Simulation summary

rhombohedral GaIr₃Sc₂ (R3̄m), using the Y₂Ir₃Ga cell parameters by PBEsol => N(E) within ~0.2 eV of E_F 0.710 states/eV per atom, direction-averaged Drude plasma frequency 3.816 eV, bare in-plane plasma frequency ω_p,ab 2.968 eV, Drude plasma energy ħω_p along the c axis 5.106 eV, product of resistivity and electron mean free path, averaged over directions 13.58 10⁻¹⁶ Ω m², in-plane ρ_0 × λ (⊥ c) 19.24 10⁻¹⁶ Ω m²
monoclinic Hf₂VS₂Se₄ (C2), using the SnHf₂S₂Se₄ cell parameters by rVV10 => N(E) within ~0.2 eV of E_F 0.486 states/eV per atom, spin polarization P close to the Fermi level 85.39 %, highest spin moment of any atom 1.329 μB
tetragonal Al₄Ir₅Ge (P4/mmm), uniaxially strained by -1% along [110] by PBEsol => N(E) within ~0.2 eV of E_F 0.315 states/eV per atom, stress along the uniaxial loading direction (positive for tension) -1.324 GPa
Zr4CN (I-4m2) by AM05 => N(E) within ~0.2 eV of E_F 0.558 states/eV per atom
cubic SnCuMgLi (F4̄3m) by r2SCAN => N(E) within ~0.2 eV of E_F 0.154 states/eV per atom, mean Fermi velocity ⟨v_F⟩ 8.351 10⁵ m/s, direction-averaged Drude plasma frequency 4.158 eV, product of resistivity and electron mean free path, averaged over directions 25.76 10⁻¹⁶ Ω m²
tetragonal Au₃HgY₂Mg₂ (I4mm) by HSE12s => N(E) within ~0.2 eV of E_F 0.391 states/eV per atom
TiPdAu (I4mm), -1.5% biaxial strain in the (110) plane, other dimensions held by PBEsol => N(E) within ~0.2 eV of E_F 0.496 states/eV per atom, mean Fermi velocity ⟨v_F⟩ 3.753 10⁵ m/s, elastic strain energy 10.62 meV/atom, average in-plane stress (tensile positive) -7.634 GPa
tetragonal Ni₂LaP₂ (I4/mmm), using the ZrNi₂P₂ cell parameters by r2SCAN => N(E) within ~0.2 eV of E_F 0.278 states/eV per atom
Ga2Sb2SeSTe4 (P2/m) by HSE06+D3(BJ) (remark: doubtful) => N(E) within ~0.2 eV of E_F 0.308 states/eV per atom
tetragonal PdLa₂Mg₂ (I4/mmm), using the Mg₂Sc₂Pd cell parameters by OFR2 (remark: doubtful) => N(E) within ~0.2 eV of E_F 0.821 states/eV per atom
AuCd-type PtNb, uniaxially strained by +1.6% along [001] by r2SCAN+D3(BJ) => N(E) within ~0.2 eV of E_F 0.821 states/eV per atom, mean Fermi velocity ⟨v_F⟩ 4.225 10⁵ m/s, elastic strain energy 4.196 meV/atom, stress along the uniaxial loading direction (positive for tension) 5.180 GPa
tetragonal PtRu₂Ta (I4̄m2) by HSE06 => N(E) within ~0.2 eV of E_F 0.419 states/eV per atom, mean Fermi velocity ⟨v_F⟩ 5.759 10⁵ m/s, Voigt–Reuss–Hill shear modulus 180.9 GPa, Hill-averaged Young's modulus 454.5 GPa, C11 461.0 GPa, C12 256.4 GPa
tetragonal CuIrCaSi₂ (I4̄m2) by LDA => N(E) within ~0.2 eV of E_F 0.422 states/eV per atom
orthorhombic GaAl₃N₂Bi₂ (Cmm2) by MN15-L => N(E) within ~0.2 eV of E_F 0.216 states/eV per atom
cubic AuLa₂Ge (Fm3̄m), using the La₂ZnGe cell parameters by mBEEF => N(E) within ~0.2 eV of E_F 1.229 states/eV per atom, mean Fermi velocity ⟨v_F⟩ 2.532 10⁵ m/s
tetragonal RhMoNbTa (P4mm) by HSE06 => N(E) within ~0.2 eV of E_F 0.586 states/eV per atom, mean Fermi velocity ⟨v_F⟩ 4.865 10⁵ m/s